DFT results

With r2SCAN+U, we obtain for rhombohedral Ni2FeSbO6(10-17) surface (R3, #146) a specific surface energy of 1.27 J m⁻². With r2SCAN, we obtain for AlF3 (Fd-3m) a magnetic moment per atom of 0.00 μB per atom.